DFT results

Ag3NaS2Se2Zr (Cmm2, orthorhombic); AM05; strong-absorption edge at α = 10 × 10⁴ cm⁻¹: 2.700 eV; spectral reflectance at 589 nm: 22.74 %; refractive index at 589 nm: 2.814; Im(ñ) at 589 nm: 0.148; refractive index at 193 nm: 2.199; Im(ñ) at 193 nm: 1.321
LuScCu2O2Se2 (P4mm); DFT (r2SCAN); strong-absorption edge at α = 10 × 10⁴ cm⁻¹: 2.290 eV; spectral reflectance at 589 nm: 29.62 %; refractive index at 589 nm: 3.378; refractive index at 193 nm: 2.435; Im(ñ) at 193 nm: 2.105
Cd2PbSe2Te (P3m1, trigonal), on the lattice of Cd2HgSe2Te; DFT (r2SCAN); strong-absorption edge at α = 10 × 10⁴ cm⁻¹: 2.070 eV; spectral reflectance at 589 nm: 29.07 %; refractive index at 589 nm: 3.255; Im(ñ) at 589 nm: 0.502; refractive index at 193 nm: 1.451; Im(ñ) at 193 nm: 1.688
Hf2O6SnZn (R3, rhombohedral); hybrid DFT (HSE06); strong-absorption edge at α = 10 × 10⁴ cm⁻¹: 4.426 eV; spectral reflectance at 589 nm: 11.18 %; refractive index at 589 nm: 2.005; Im(ñ) at 589 nm: 0.000; refractive index at 193 nm: 2.182; Im(ñ) at 193 nm: 0.667
B4InN5 (Imm2, orthorhombic); HSE12s; strong-absorption edge at α = 10 × 10⁴ cm⁻¹: 5.420 eV; spectral reflectance at 589 nm: 14.48 %; refractive index at 589 nm: 2.228; Im(ñ) at 589 nm: 0.000; refractive index at 193 nm: 2.471; Im(ñ) at 193 nm: 0.579
STe4Zn5 (I-4, tetragonal); DD-PBE0; strong-absorption edge at α = 10 × 10⁴ cm⁻¹: 3.014 eV; spectral reflectance at 589 nm: 26.75 %; refractive index at 589 nm: 3.136; Im(ñ) at 589 nm: 0.131; refractive index at 193 nm: 1.995; Im(ñ) at 193 nm: 2.328
Ba2CdF2Se2 (P-4m2, tetragonal), +1.2% shear strain between [100] and [001]; Hartree-Fock; strong-absorption edge at α = 10 × 10⁴ cm⁻¹: 9.714 eV; spectral reflectance at 589 nm: 6.855 %; refractive index at 589 nm: 1.709; Im(ñ) at 589 nm: 0.000; refractive index at 193 nm: 1.847; Im(ñ) at 193 nm: 0.000
Cl2OSe (P21/m, monoclinic), at 0.5 GPa; HSEsol; strong-absorption edge at α = 10 × 10⁴ cm⁻¹: 4.404 eV; spectral reflectance at 589 nm: 12.01 %; refractive index at 589 nm: 2.060; Im(ñ) at 589 nm: 0.000; refractive index at 193 nm: 1.500; Im(ñ) at 193 nm: 1.107
F3TlYb (Pm-3m, cubic), on the lattice of CsYbF3; HLE17; strong-absorption edge at α = 10 × 10⁴ cm⁻¹: 6.055 eV; spectral reflectance at 589 nm: 5.486 %; refractive index at 589 nm: 1.612; Im(ñ) at 589 nm: 0.000; refractive index at 193 nm: 2.157; Im(ñ) at 193 nm: 0.308
KIF6 (R-3m); DFT (PBEsol); strong-absorption edge at α = 10 × 10⁴ cm⁻¹: 3.843 eV; spectral reflectance at 589 nm: 7.627 %; refractive index at 589 nm: 1.763; Im(ñ) at 589 nm: 0.000; refractive index at 193 nm: 1.875; Im(ñ) at 193 nm: 0.807
PdTeO3 (P21/m), -1% biaxial strain in the (001) plane; rev-vdW-DF2; strong-absorption edge at α = 10 × 10⁴ cm⁻¹: 1.658 eV; spectral reflectance at 589 nm: 28.35 %; refractive index at 589 nm: 2.948; Im(ñ) at 589 nm: 0.932; refractive index at 193 nm: 1.680; Im(ñ) at 193 nm: 1.570
BaBiFSe2 (P4/nmm, tetragonal); hybrid DFT (HSE06); strong-absorption edge at α = 10 × 10⁴ cm⁻¹: 1.403 eV; spectral reflectance at 589 nm: 47.96 %; refractive index at 589 nm: 4.248; Im(ñ) at 589 nm: 2.261; refractive index at 193 nm: 1.856; Im(ñ) at 193 nm: 0.971